First-principles data

According to DD-PBE0 on HSE06 geometries, a N-on-O substitution next to a vacancy on the Al sublattice (N_O–V_Al) in θ-aluminum oxide (C2/m, #12) (charge -2, spin 1, on the Al site with 4 O at a mean 1.77 Å and the O site with 3 Al at a mean 1.83 Å, about Cs symmetry, nucleus: Al with 6 O at 1.81 to 2.08 Å, part of the defect, 6.33 Å from the atom with the most spin) (remark: the isotropic part lacks core polarization) has a ²⁷Al isotropic hyperfine coupling constant of 0.00 MHz and a ²⁷Al anisotropic hyperfine constant b (A∥ = a + 2b) of 0.07 MHz.
According to PBEsol on HSE06 geometries, a Hf-on-Al substitution next to a Sc-on-Al substitution (Hf_Al–Sc_Al) in wurtzite aluminum nitride (P6₃mc, #186) (charge 0, spin 1/2, about C1 symmetry, nucleus: Al with 4 N at 1.86 to 1.92 Å, 3.05 Å from the atom with the most spin) (remark: the isotropic part lacks core polarization) has a ²⁷Al isotropic hyperfine coupling constant of 6.85 MHz and a ²⁷Al anisotropic hyperfine constant b (A∥ = a + 2b) of 4.84 MHz.